DFT results

| Crystal | Space group | Theory | Result |
|---|---|---|---|
| TiSi4C5 | P3m1 | PBEsol | density 3.375 g/cm³; mean distance to the nearest neighbour 1.901 Å; lattice constant a 3.112 Å; lattice constant c 12.92 Å; mean distance from the Ti site to its 4 nearest neighbours 1.998 Å |
| rhombohedral ThGa intermetallic | R-3m | PBEsol | density 9.462 g/cm³; mean distance to the nearest neighbour 3.061 Å; shortest distance from Ga to another atom 3.061 Å |
| rhombohedral scandium gallium aluminum oxide (ScGaAl2O6) | R3 | PBE | density 4.453 g/cm³; mean distance to the nearest neighbour 1.928 Å; lattice constant a 5.032 Å; lattice constant c 13.50 Å; mean distance from the Sc site to its 6 nearest neighbours 2.120 Å |
| trigonal vanadium niobium carbide (V2NbC3) | P-3m1 | PBE | density 6.538 g/cm³; mean distance to the nearest neighbour 2.123 Å; lattice constant a 3.032 Å; lattice constant c 7.363 Å; mean distance from the V site to its 6 nearest neighbours 2.107 Å |
| monoclinic Ge2Sb2Se5 | Cm | r2SCAN | density 5.420 g/cm³; mean distance to the nearest neighbour 2.619 Å; lattice constant a 12.73 Å; lattice constant b 5.705 Å; lattice constant c 8.972 Å; β of the conventional cell 132.6 ° |
| tetragonal yttrium platinum aluminum phosphide (YPt2AlP) | P4/nmm | PBEsol | density 10.18 g/cm³; mean distance to the nearest neighbour 2.562 Å; lattice constant a 4.312 Å; lattice constant c 9.422 Å; mean distance from the Al site to its 5 nearest neighbours 2.485 Å |
| rhombohedral ZnRuPBi | R3m | PBE | density 8.383 g/cm³; mean distance to the nearest neighbour 2.530 Å; lattice constant a 3.682 Å; lattice constant c 20.57 Å; mean distance from the Zn site to its 13 nearest neighbours 3.218 Å |
| orthorhombic In2Ga2PBi3 | Pmm2 | PBEsol | density 6.819 g/cm³; mean distance to the nearest neighbour 2.618 Å; lattice constant a 4.437 Å; lattice constant b 8.897 Å; lattice constant c 6.336 Å; mean distance from the Ga site to its first shell of neighbours 2.402 Å |